First-principles data

According to r2SCAN+rVV10, the band of the umbrella of CH3 bonded to C (mixed with the antisymmetric deformation of CH3 bonded to C; the higher in wavenumber of 2 such; one mode per cell) at the reacting site before the step Et* + H* → C2H6 (earlier: C2H6 dissociates at a bond to H) on Mo(110) with no preadsorbed species (A_cell = 1.1 nm²) has a share of the named motion in the band of 47 %.
At the PBEsol on r2SCAN geometries level, an extra Rh atom in amorphous GeSe (charge 0, mean over cells' lowest sites) (remark: not checked against measurements; a learned potential made the glass) shows a solution energy (against bulk Rh) of -0.82 eV and a solution energy (against a free Rh atom) of -7.49 eV.
According to r2SCAN molecular dynamics, the recoil ejection of Ga(OH) from the surface of GaAs(110) with a single OH on each outermost Ga and a single H on each outermost As (single 6.641 eV recoil event, entire Ga(OH) fragment knocked perpendicularly away from the surface, initially held by 3 Ga–As bonds with its Ga atom 1.94 Å lower than the highest atom, lateral cell area 1.35 nm², 0 K) (remark: may be off, as the trajectory didn't conserve energy well) has a force pulling the Ga(OH) back (at 13.3 fs) of 1.89 eV/Å, a force pulling the Ga(OH) back (at 28.3 fs) of 2.39 eV/Å, a force pulling the Ga(OH) back (at 44.8 fs) of 2.41 eV/Å, a force pulling the Ga(OH) back (at 62.8 fs) of 2.11 eV/Å, a force pulling the Ga(OH) back (at 86.8 fs) of 1.89 eV/Å and a force pulling the Ga(OH) back (at 118.3 fs) of 1.46 eV/Å.
At the ωB97X-D3(BJ) level, gaseous Mn(SiH3)(CO)5⁻ (doublet, anion of: pentacarbonyl(silyl)manganese) shows a largest C-Mn-Si angle of 174 degrees.